r²SCAN run on Au2Ag (Fddd), Cd substituting for Ag, 1 in 8 finished: substitutional energy = -0.41 eV
TM run on orthorhombic calcium orthostannate (Ca2SnO4) (Pbam), Mo-for-Ca substitution, 1-in-8 replacement (remark: doubtful: it includes the strain energy of another functional's geometry) finished: substitutional energy = 6.02 eV
r²SCAN+SOC run on monoclinic PdCuTe4 (P2/m), Se-for-Te substitution (next to 1 Cu and 2 Pd), 1-in-32 replacement (remark: doubtful: it includes the strain energy of another functional's geometry) finished: substitutional energy = 0.05 eV
r²SCAN+SOC run on purple plague (AuAl2) (Fm-3m), Rh-for-Al substitution, 1-in-32 replacement (remark: doubtful: it includes the strain energy of another functional's geometry) finished: substitutional energy = 1.11 eV
r²SCAN run on orthorhombic Al4As3Sb (Amm2), P-for-Sb substitution, 1-in-4 replacement finished: substitutional energy = -1.07 eV
HSE run on Hg2Zn3Se3Te2 (Cm), Mg substituting for Zn (site 1 of 3), 1 in 9 (remark: doubtful: it includes the strain energy of another functional's geometry) finished: substitutional energy = -0.79 eV
r²SCAN run on hexagonal Pd5AuIn3 (P63/mcm), Cu-for-Pd substitution (14-fold site), 1-in-20 replacement finished: substitutional energy = 0.81 eV
r²SCAN run on monoclinic Sn7Ge4Si3 (Cm), Al-for-Ge substitution (next to 3 Ge and 1 Sn), 1-in-12 replacement finished: substitutional energy = -0.12 eV
GGA-PBEsol run on cubic Rb2LiFeF6 (Fm-3m), Sn-for-Fe substitution, 1-in-4 replacement (remark: doubtful: two programs disagree under PBEsol) finished: substitutional energy = -0.86 eV
r²SCAN run on cubic ScCu5 (F-43m), Ti-for-Sc substitution, 1-in-4 replacement finished: substitutional energy = 0.87 eV
r²SCAN+SOC run on monoclinic GeSi4C2 (Cm), Sn-for-Si substitution (site 5 of 8), 1-in-24 replacement (remark: doubtful: it includes the strain energy of another functional's geometry) finished: substitutional energy = 1.87 eV
r²SCAN run on monoclinic NaVF4 (P21/c), Cl-for-F substitution (site 3 of 4), 1-in-32 replacement finished: substitutional energy = 2.72 eV
HSE run on trigonal Y3CuAl3Si2 (P31m), Cd-for-Al substitution, 1-in-9 replacement (remark: doubtful: it includes the strain energy of another functional's geometry) finished: substitutional energy = 0.50 eV
r²SCAN+D3(BJ) run on zinc-blende InAs (F-43m), B substituting for In, 1 in 16 finished: substitutional energy = 1.89 eV
HSE run on tetragonal PdAuSn4 (P4/mmm), Ga-for-Sn substitution, 1-in-16 replacement (remark: doubtful: it includes the strain energy of another functional's geometry) finished: substitutional energy = -0.15 eV
GGA-PBEsol run on parahibbingite (H3Fe2O3Cl), Cr-for-Fe substitution (4-fold site), 1-in-8 replacement finished: substitutional energy = -0.96 eV
PET-OMat-S (machine-learned potential) run on monoclinic Mg2Cd4S3Se3 (P2/m), Cl-for-Se substitution (next to 2 Cd and 4 Mg), 1-in-6 replacement finished: substitutional energy = -0.63 eV
HSE run on FeSb4 (C2), Pt substituting for Fe, 1 in 6 (remark: doubtful: it includes the strain energy of another functional's geometry) finished: substitutional energy = -1.42 eV
r²SCAN run on In3AlAs2Sb2 (Pmm2), Se substituting for As (next to 4 In), 1 in 8 (remark: doubtful) finished: substitutional energy = 0.10 eV
HSE run on PtCu3 (Pm-3m), Si substituting for Pt, 1 in 8 (remark: doubtful: it includes the strain energy of another functional's geometry) finished: substitutional energy = 0.20 eV
r²SCAN run on cubic tin(II) telluride, Na-for-Sn substitution, 1-in-16 replacement (remark: doubtful) finished: substitutional energy = -1.34 eV
r²SCAN run on MgV2O4 (I41/amd), Pt substituting for V, 1 in 8 (remark: doubtful: the reference from which the result counts may be unsound) finished: substitutional energy = 6.24 eV
HSE run on tetragonal Ag6SnSb (P4/mmm), Pb-for-Sn substitution, 1-in-4 replacement finished: substitutional energy = 0.23 eV
r²SCAN run on monoclinic SnSi3 (Pm), Pb-for-Sn substitution (site 3 of 3), 1-in-6 replacement finished: substitutional energy = 0.60 eV
MACE-MPA-0 (machine-learned potential) run on NiAs-type MgTe (P63/mmc), Rh substituting for Mg, 1 in 18 finished: substitutional energy = 2.00 eV
GGA-PBEsol run on SmAg2Si2 (Fmmm), Sc substituting for Sm, 1 in 6 finished: substitutional energy = 0.78 eV
LDA run on hexagonal V4SnC2Se (P-6m2), P-for-C substitution, 1-in-8 replacement (remark: doubtful: it includes the strain energy of another functional's geometry) finished: substitutional energy = 0.42 eV
HSE run on tetragonal RbNa2TaSe4 (I-42m), P-for-Se substitution, 1-in-16 replacement (remark: doubtful: it includes the strain energy of another functional's geometry) finished: substitutional energy = 3.11 eV
HSE run on tetragonal Ru2PtGa4 (I4/mmm), Ni-for-Pt substitution, 1-in-4 replacement (remark: doubtful: it includes the strain energy of another functional's geometry) finished: substitutional energy = 0.44 eV
vdW-DF3-opt1 run on AlB2-type yttrium diboride (P6/mmm), Al-for-B substitution, 1-in-16 replacement (remark: doubtful: it includes the strain energy of another functional's geometry) finished: substitutional energy = 1.74 eV
r²SCAN+D3(BJ)-ATM run on α-niobium subcarbide (Pnma), B-for-C substitution, 1-in-8 replacement finished: substitutional energy = 0.99 eV
GGA-PBEsol run on tetragonal TaZn3 (P4/mmm), W-for-Ta substitution, 1-in-8 replacement finished: substitutional energy = 0.90 eV